DFT results

gaseous WOCl4(OMe2) (name: tetrachloro(dimethyl ether)oxotungsten) was studied in ωB97X-D3(BJ), where its zero-point energy equals 2.508 eV.

Within ωB97X-D3(BJ), gaseous Cu(NH2)(acac) (name: (acetylacetonato)(amido)copper) is found to have a zero-point energy of 3.771 eV.

Within ωB97X-D3(BJ), gaseous HfF(NMe2) (name: (dimethylamido)fluorohafnium) is found to have a zero-point energy of 2.278 eV.

gaseous ReO2(NH2)⁺ (doublet, cation of: amidodioxorhenium) was studied in ωB97X-D3(BJ), where its zero-point energy equals 0.890 eV, its lowest harmonic wavenumber ν̃_min equals 132 cm⁻¹ and its ω_max (harmonic) equals 3564 cm⁻¹.

Within ωB97X-D3(BJ), gaseous Si2H5⁺ (singlet, cation of: disilanyl radical) is found to have a zero-point energy of 1.096 eV, a lowest harmonic wavenumber ν̃_min of 47 cm⁻¹ and an ω_max (harmonic) of 2334 cm⁻¹.

Within ωB97X-D3(BJ), gaseous Al(SiH3)Cl2⁺ (doublet, cation of: dichloro(silyl)aluminium) is found to have a zero-point energy of 0.728 eV, a lowest harmonic wavenumber ν̃_min of 34 cm⁻¹ and an ω_max (harmonic) of 2331 cm⁻¹.

Within ωB97X-D3(BJ), gaseous VCp⁺ (quartet, cation of: (cyclopentadienyl)vanadium) is found to have a zero-point energy of 2.320 eV.

Within ωB97X-D3(BJ), gaseous Se(NEtMe)(OH) (name: (ethylmethylamido)(hydroxo)selenium) is found to have a zero-point energy of 3.428 eV.

gaseous Se(SiMe3)Cl⁻ (doublet, anion of: chloro(trimethylsilyl)selenium) was studied in ωB97X-D3(BJ), where its zero-point energy equals 3.071 eV.

Within ωB97X-D3(BJ), gaseous SiMe(NMe2)2 (name: bis(dimethylamido)(methyl)silicon) is found to have a zero-point energy of 5.535 eV.

Within ωB97X-D3(BJ), gaseous Co(allyl)(CO)3⁻ (doublet, rearranged, anion of: (allyl)tricarbonylcobalt) is found to have a zero-point energy of 2.511 eV.

gaseous SiH3(NCO)⁺ (doublet, cation of: (isocyanato)silane) was studied in ωB97X-D3(BJ), where its zero-point energy equals 0.979 eV and its ω_max (harmonic) equals 2344 cm⁻¹.

gaseous GeOF⁺ (singlet, cation of: fluorooxogermanium) was studied in ωB97X-D3(BJ), where its zero-point energy equals 0.141 eV.

Within ωB97X-D3(BJ), gaseous NbCl5(OH2) (name: aquapentachloroniobium) is found to have a zero-point energy of 0.884 eV.

Within ωB97X-D3(BJ), gaseous PtBr⁺ (triplet, cation of: platinum monobromide) is found to have a zero-point energy of 0.019 eV and a harmonic frequency of 302 cm⁻¹.

gaseous Nb(NMe2)⁺ (quartet, cation of: (dimethylamido)niobium) was studied in ωB97X-D3(BJ), where its zero-point energy equals 2.232 eV.

gaseous Ir(EtCp)(C2H4)2⁺ (doublet, cation of: (ethylcyclopentadienyl)bis(ethylene)iridium) was studied in ωB97X-D3(BJ), where its zero-point energy equals 6.880 eV.

Within ωB97X-D3(BJ), gaseous SiMe(NMe2)2⁻ (singlet, anion of: bis(dimethylamido)(methyl)silicon) is found to have a zero-point energy of 5.438 eV.

Within ωB97X-D3(BJ), gaseous InEtCl⁺ (singlet, cation of: chloro(ethyl)indium) is found to have a zero-point energy of 1.821 eV.

Within ωB97X-D3(BJ), gaseous GeH2(OH) (name: dihydrido(hydroxo)germanium) is found to have a zero-point energy of 0.757 eV, a lowest harmonic wavenumber ν̃_min of 306 cm⁻¹ and an ω_max (harmonic) of 3897 cm⁻¹.

Within ωB97X-D3(BJ), gaseous In(CF3)⁺ (doublet, cation of: (trifluoromethyl)indium) is found to have a zero-point energy of 0.354 eV, a lowest harmonic wavenumber ν̃_min of 65 cm⁻¹ and an ω_max (harmonic) of 1330 cm⁻¹.

Within ωB97X-D3(BJ), gaseous ReH4⁺ (triplet, cation of: rhenium tetrahydride) is found to have a zero-point energy of 0.776 eV, a lowest harmonic wavenumber ν̃_min of 605 cm⁻¹ and an ω_max (harmonic) of 2244 cm⁻¹.

gaseous WHF3 (name: trifluorohydridotungsten) was studied in ωB97X-D3(BJ), where its zero-point energy equals 0.331 eV, its lowest harmonic wavenumber ν̃_min equals 141 cm⁻¹ and its ω_max (harmonic) equals 2124 cm⁻¹.

gaseous SiH2=NH⁻ (doublet, anion of: silanimine) was studied in ωB97X-D3(BJ), where its zero-point energy equals 0.738 eV, its lowest harmonic wavenumber ν̃_min equals 415 cm⁻¹ and its ω_max (harmonic) equals 3528 cm⁻¹.